| compound | symmetry | system | theory | distance from the Zn atom to its nearest neighbour, Te (charge +2) [Å] |
|---|---|---|---|---|
| rhombohedral Sb2Te3 | #166 | Zn_i | HSE06 | 2.58 |